DFT results

[r2SCAN] a-Al0.8Ga0.2O1.09N0.27/GaN heterojunction (remark: a learned potential made the glass): insulator density = 3.23 g/cm3, high-frequency dielectric constant of the insulator = 3.03
[r2SCAN with HSE06 band edges] Cd3Ti gate electrode on a-HfO2 (remark: a learned potential made the glass; doubtful): p-type Schottky barrier = 4.30 eV
[r2SCAN+rVV10] orthorhombic LaRh(010) on a tetragonal NbRu(101) substrate: work of separation W_sep = 2.58 J m-2, shortest distance across the interface = 2.58 Å, contact potential difference = -1.58 eV
[r2SCAN+rVV10 with HSE06 band edges] R-3c Al2O3(01-12) on P63mc ZnO(10-10): valence band discontinuity ΔEv (positive if higher in Al2O3) = -1.74 eV, conduction band discontinuity ΔEc (positive if higher in Al2O3) = 3.93 eV [measured: the interface of ZnO with Al2O3: valence band offset = 0 eV (in size, ZnO is Al-doped)]